We ran r2SCAN+rVV10 on ZnIn2SnO6 (space group R3) and found that its hole density-of-states effective mass is 8.28 m0, its minimum interband spacing to the next-higher band over near-edge electron states is 4.16 eV, its vertical energy gap from the conduction band edge to the next band up is 4.26 eV, its lowest hole effective mass in any crystal direction is 3.20 m0, its hole effective mass in the heaviest direction is 5.41 m0 and its VB1–VB2 splitting at the VBM is 0.11 eV.